First-principles data

r²SCAN+rVV10 gives the reaction PH2C(CH3)3(g) → PHC(CH3)3* + H* (dissociative adsorption) at facing atoms of two dimer rows (bare Si and bare Si) on 2×1-reconstructed clean Si(001) (2.36 nm² surface cell) (remark: this method missed its lab check on barriers; a state with two lone dangling bonds may have a lower, spin-polarized form) an energy barrier measured from the adsorbed state of 0.54 eV, a relative energy of the transition state (zero = separated reactants) of -1.28 eV and a reverse reaction barrier of 1.00 eV.
rev-vdW-DF2//r²SCAN+rVV10 predicts that the etch step (*O)2SiF2 + CHF3(g) → (*O)SiF3 + *OCHF2 (CHF3 breaking the Si-O back bond; once the site has reacted with 1 HF) on amorphous SiO2 with 4.1 F per nm² (at the Si that starts bonded to F at 1.56, F at 1.57, O at 1.60 and O at 1.60 Å, whose 1.60 Å bond breaks, 1.45 nm² cell) (remark: r2SCAN+rVV10 missed its lab check on barriers; one patch of a glass that a learned potential made; one site of one small amorphous model; the surface is metastable, as it has a lower form) has an activation energy Ea with respect to the adsorbed reactant state of 2.42 eV, a transition state energy ETS referenced to the free reactants of 2.12 eV, an activation energy of the reverse reaction of 2.45 eV and an overall activation barrier ΔE‡ (largest uphill difference between any state and a subsequent one) of 2.42 eV.
rev-vdW-DF2//r²SCAN+rVV10 gives the reaction Ge2H6(g) → Ge2H5* + H* (dissociative adsorption) at the two atoms of one dimer (bare Ge and bare Ge) on Cl/Ge(001)-(2×1), Cl-covered everywhere but the reaction site (2.56 nm² surface cell) (remark: r2SCAN+rVV10 missed its lab check on barriers) an energy barrier measured from the adsorbed state of 0.63 eV, a relative energy of the transition state (zero = separated reactants) of -0.15 eV and a reverse reaction barrier of 1.38 eV.